zinc-blende GaP in #216, H_{i} center, charge -1
functional: r2SCAN
distance from H to each of its 4th through 6th closest P neighbors: 2.82 angstrom
radial spring constant between hydrogen and the 4th to 6th closest phosphorus atoms: 0.8 eV/Å²